monoclinic Os1 S1 Sb1 (P2$_1$/c, no. 14) / DFT-PBEsol / average distance from the Os site to its 3 nearest neighbors: 2.348 angstrom